First-principles data

[r2SCAN+rVV10] iPrOH adsorbed on W(110), with half a layer of O in threefold hollows (2×1), coverage 0.88 per nm², intact: shortest bond from adsorbate O to surface W = 2.21 Å, largest change in C-O bond length on adsorption = 0.035 Å, largest change in O-H bond length on adsorption = 0.013 Å